DFT results

## cubic diamond (carbon), hafnium substitutional, charge state 0, 1×10²⁰ defects per cm³
PBEsol (partly with r2SCAN force constants) + T-matrix and Boltzmann transport results
remark: the same calculation in r2SCAN missed its lab check; from a small supercell, whose images affect the defect strongly
200 K lattice thermal conductivity: 417 W/m·K
400 K lattice thermal conductivity: 351 W/m·K
600 K lattice thermal conductivity: 331 W/m·K

## BN (F-43m), As on B's site, neutral, 1e20 defects/cm³
PBEsol (partly with r2SCAN force constants) + T-matrix and Boltzmann transport results
remark: the same calculation in r2SCAN missed its lab check; from a small supercell, whose images affect the defect strongly
200 K lattice thermal conductivity: 423 W/m·K
400 K lattice thermal conductivity: 238 W/m·K
600 K lattice thermal conductivity: 208 W/m·K

## 4H-SiC (P63mc), vacancy on Si's site, 4H polytype, quasi-cubic (k) Si site, charge +2, no free-carrier scattering, 1e20 defects/cm³, averaged over directions
r2SCAN + T-matrix and Boltzmann transport results
remark: this method missed its lab check on dopants that give free carriers; the defect's scattering is probably a little low; the change in the bonds probably reaches beyond the atoms calculated; rough, as its electronic state depends on the k-points; a lower structure may have been missed; this charge state may not be the stable one; sensitive to a small gap between the defect's levels
200 K lattice thermal conductivity: 225 W/m·K
400 K lattice thermal conductivity: 110 W/m·K
600 K lattice thermal conductivity: 78.7 W/m·K

## α-gallium sesquioxide (R-3c, no. 167), arsenic dopant on a gallium site, neutral defects, 1 × 10²⁰ cm⁻³, directionally averaged
PBEsol (partly with r2SCAN force constants) + T-matrix and Boltzmann transport results
remark: the same calculation in r2SCAN missed its lab check; may not be converged in the phonon mesh
200 K lattice thermal conductivity: 23.0 W/m·K
400 K lattice thermal conductivity: 10.3 W/m·K
600 K lattice thermal conductivity: 6.82 W/m·K

## IGZO (ZnInGaO4) (R3m, no. 160), tantalum dopant on a gallium site, ordered cell, q = +2, no phonon-electron scattering, n_def = 1e20 cm⁻³, isotropic average
HSE06 (partly with r2SCAN force constants) + T-matrix and Boltzmann transport results
remark: the same calculation in r2SCAN missed its lab check on dopants that give free carriers; the defect's scattering is probably a little low; the real, disordered material conducts heat much less well
200 K lattice thermal conductivity: 32.3 W/m·K
400 K lattice thermal conductivity: 15.1 W/m·K
600 K lattice thermal conductivity: 9.94 W/m·K

## magnesium monoxide (MgO), chlorine dopant on an oxygen site, defect charge +1, concentration 1e20 cm⁻³, carrier-phonon scattering not included
HSE06 (partly with r2SCAN force constants) + T-matrix and Boltzmann transport results
remark: the same calculation in r2SCAN missed its lab check on dopants that give free carriers; the defect's scattering is probably a little low
200 K lattice thermal conductivity: 68.3 W/m·K
400 K lattice thermal conductivity: 33.3 W/m·K
600 K lattice thermal conductivity: 21.7 W/m·K

## cubic boron monoarsenide, phosphorus dopant on a boron site, charge state 0, 1×10²⁰ defects per cm³
HSE06 (partly with r2SCAN force constants) + T-matrix and Boltzmann transport results
remark: the same calculation in r2SCAN missed its lab check; rough, as its electronic state depends on the k-points; the force constants are rough
200 K lattice thermal conductivity: 115 W/m·K
400 K lattice thermal conductivity: 90.5 W/m·K
600 K lattice thermal conductivity: 78.2 W/m·K

## germanium (Ge), beryllium substitutional, defect charge -2, concentration 1e20 cm⁻³, carrier-phonon scattering not included
HSE06 (partly with r2SCAN force constants) + T-matrix and Boltzmann transport results
remark: the same calculation in r2SCAN missed its lab check on dopants that give free carriers; from a small supercell, whose images affect the defect strongly
200 K lattice thermal conductivity: 75.4 W/m·K
400 K lattice thermal conductivity: 39.5 W/m·K
600 K lattice thermal conductivity: 26.7 W/m·K

## gallium mononitride (GaN), chromium dopant on a gallium site, charge state +1, 2 unpaired electrons, free-carrier scattering neglected, defect concentration 1 × 10²⁰ cm⁻³, directionally averaged
r2SCAN + T-matrix and Boltzmann transport results
remark: this method missed its lab check on dopants that give free carriers; the defect's scattering is probably a little low; leaves out scattering by the defect's spin or reorientation; the change in the bonds probably reaches beyond the atoms calculated
200 K lattice thermal conductivity: 308 W/m·K
400 K lattice thermal conductivity: 138 W/m·K
600 K lattice thermal conductivity: 90.4 W/m·K

## zinc-blende Ge0.5Si0.5 (F-43m, no. 216), oxygen interstitial, ordered cell, neutral defect density 1e20 cm⁻³
r2SCAN + T-matrix and Boltzmann transport results
remark: this method missed its lab check; the real, disordered material conducts heat much less well; rough, as an atom is too loosely held to be harmonic
200 K lattice thermal conductivity: 87.8 W/m·K
400 K lattice thermal conductivity: 51.7 W/m·K
600 K lattice thermal conductivity: 38.0 W/m·K

## α-aluminum(III) oxide, phosphorus dopant on an oxygen site, neutral spin-1/2 defects at 1×10²⁰ cm⁻³, direction-averaged
PBEsol (partly with r2SCAN force constants) + T-matrix and Boltzmann transport results
remark: the same calculation in r2SCAN missed its lab check; leaves out scattering by the defect's spin or reorientation
200 K lattice thermal conductivity: 44.9 W/m·K
400 K lattice thermal conductivity: 20.4 W/m·K
600 K lattice thermal conductivity: 13.9 W/m·K

## gallium monophosphide (GaP), zirconium dopant on a gallium site, defect charge +1, concentration 1e20 cm⁻³, carrier-phonon scattering not included
HSE06 (partly with r2SCAN force constants) + T-matrix and Boltzmann transport results
remark: the same calculation in r2SCAN missed its lab check on dopants that give free carriers; the defect's scattering is probably a little low; from a small supercell, whose images affect the defect strongly
200 K lattice thermal conductivity: 57.3 W/m·K
400 K lattice thermal conductivity: 32.0 W/m·K
600 K lattice thermal conductivity: 23.0 W/m·K

## elemental silicon (Si), niobium substitutional, off-centre Nb configuration, q = +1, n_def = 1 × 10^20 cm^-3, phonon–electron scattering omitted
HSE06 (partly with r2SCAN force constants) + T-matrix and Boltzmann transport results
remark: the same calculation in r2SCAN missed its lab check on dopants that give free carriers; from a small supercell, whose images affect the defect strongly
200 K lattice thermal conductivity: 97.6 W/m·K
400 K lattice thermal conductivity: 54.2 W/m·K
600 K lattice thermal conductivity: 39.3 W/m·K

## zinc-blende aluminum monophosphide (F-43m, no. 216), copper interstitial, defect charge +1, concentration 1e20 cm⁻³, carrier-phonon scattering not included
PBEsol (partly with r2SCAN force constants) + T-matrix and Boltzmann transport results
remark: the same calculation in r2SCAN missed its lab check on dopants that give free carriers; the defect's scattering is probably a little low
200 K lattice thermal conductivity: 55.9 W/m·K
400 K lattice thermal conductivity: 30.4 W/m·K
600 K lattice thermal conductivity: 21.2 W/m·K

## rutile germanium(IV) oxide, nitrogen dopant on an oxygen site, neutral spin-1/2 defects at 1×10²⁰ cm⁻³, direction-averaged
HSE06 (partly with r2SCAN force constants) + T-matrix and Boltzmann transport results
remark: the same calculation in r2SCAN missed its lab check; leaves out scattering by the defect's spin or reorientation
200 K lattice thermal conductivity: 90.1 W/m·K
400 K lattice thermal conductivity: 35.7 W/m·K
600 K lattice thermal conductivity: 22.4 W/m·K

## bixbyite In2O3 (Ia-3), Cr on In's site, C2-symmetric In site, charge +1, 2 unpaired electrons, no free-carrier scattering, 1e20 defects/cm³
r2SCAN + T-matrix and Boltzmann transport results
remark: this method missed its lab check on dopants that give free carriers; the defect's scattering is probably a little low; leaves out scattering by the defect's spin or reorientation
200 K lattice thermal conductivity: 20.9 W/m·K
400 K lattice thermal conductivity: 9.21 W/m·K
600 K lattice thermal conductivity: 6.16 W/m·K

## zinc-blende GaAs (F-43m), Si on Ga's site, charge +1, no free-carrier scattering, 1e20 defects/cm³
PBEsol (partly with r2SCAN force constants) + T-matrix and Boltzmann transport results
remark: the same calculation in r2SCAN missed its lab check on dopants that give free carriers; the defect's scattering is probably a little low
200 K lattice thermal conductivity: 46.7 W/m·K
400 K lattice thermal conductivity: 22.6 W/m·K
600 K lattice thermal conductivity: 14.5 W/m·K

## wurtzite AlN (P63mc), O on N's site, charge -1, O relaxed off the site, no free-carrier scattering, 1e20 defects/cm³, averaged over directions
PBEsol (partly with r2SCAN force constants) + T-matrix and Boltzmann transport results
remark: the same calculation in r2SCAN missed its lab check on dopants that give free carriers; the defect's scattering is probably a little low
200 K lattice thermal conductivity: 145 W/m·K
400 K lattice thermal conductivity: 92.7 W/m·K
600 K lattice thermal conductivity: 68.9 W/m·K

## zinc monoxide (ZnO), hydrogen interstitial, +1 charge state, 1 × 10²⁰ defects per cm³, excluding scattering by free carriers, isotropic average
PBEsol (partly with r2SCAN force constants) + T-matrix and Boltzmann transport results
remark: the same calculation in r2SCAN missed its lab check on dopants that give free carriers; the defect's scattering is probably a little low; rough, as an atom is too loosely held to be harmonic
200 K lattice thermal conductivity: 39.9 W/m·K
400 K lattice thermal conductivity: 21.1 W/m·K
600 K lattice thermal conductivity: 14.0 W/m·K

## aluminium antimonide (AlSb), oxygen dopant on an antimony site, off-centre O configuration, q = -1, n_def = 1 × 10^20 cm^-3, phonon–electron scattering omitted
PBEsol (partly with r2SCAN force constants) + T-matrix and Boltzmann transport results
remark: the same calculation in r2SCAN missed its lab check on dopants that give free carriers; the defect's scattering is probably a little low
200 K lattice thermal conductivity: 15.0 W/m·K
400 K lattice thermal conductivity: 9.62 W/m·K
600 K lattice thermal conductivity: 7.33 W/m·K

## wurtzite beryllium monoxide, chlorine dopant on an oxygen site, +1 charge state, 1 × 10²⁰ defects per cm³, excluding scattering by free carriers, isotropic average
PBEsol (partly with r2SCAN force constants) + T-matrix and Boltzmann transport results
remark: the same calculation in r2SCAN missed its lab check on dopants that give free carriers; the defect's scattering is probably a little low
200 K lattice thermal conductivity: 320 W/m·K
400 K lattice thermal conductivity: 156 W/m·K
600 K lattice thermal conductivity: 107 W/m·K

## rutile tin(IV) oxide, zirconium dopant on a tin site, neutral defects, 1 × 10²⁰ cm⁻³, directionally averaged
PBEsol (partly with r2SCAN force constants) + T-matrix and Boltzmann transport results
remark: the same calculation in r2SCAN missed its lab check
200 K lattice thermal conductivity: 57.7 W/m·K
400 K lattice thermal conductivity: 25.5 W/m·K
600 K lattice thermal conductivity: 16.2 W/m·K

## indium monophosphide (InP), oxygen dopant on a phosphorus site, defect charge +1, concentration 1e20 cm⁻³, carrier-phonon scattering not included
HSE06 (partly with r2SCAN force constants) + T-matrix and Boltzmann transport results
remark: the same calculation in r2SCAN missed its lab check on dopants that give free carriers; the defect's scattering is probably a little low; the change in the bonds probably reaches beyond the atoms calculated
200 K lattice thermal conductivity: 66.6 W/m·K
400 K lattice thermal conductivity: 34.1 W/m·K
600 K lattice thermal conductivity: 22.1 W/m·K

## indium mononitride (InN), fluorine dopant on a nitrogen site, +2 charge state, 1 × 10²⁰ defects per cm³, excluding scattering by free carriers, isotropic average
HSE06 (partly with r2SCAN force constants) + T-matrix and Boltzmann transport results
remark: the same calculation in r2SCAN missed its lab check on dopants that give free carriers; the defect's scattering is probably a little low
200 K lattice thermal conductivity: 82.7 W/m·K
400 K lattice thermal conductivity: 44.9 W/m·K
600 K lattice thermal conductivity: 31.9 W/m·K

## baddeleyite-type hafnium(IV) oxide, zirconium dopant on a hafnium site, neutral defects, 1 × 10²⁰ cm⁻³, directionally averaged
HSE06 (partly with r2SCAN force constants) + T-matrix and Boltzmann transport results
remark: the same calculation in r2SCAN missed its lab check; the host's anharmonic force constants fit less well than usual
200 K lattice thermal conductivity: 20.4 W/m·K
400 K lattice thermal conductivity: 9.28 W/m·K
600 K lattice thermal conductivity: 6.23 W/m·K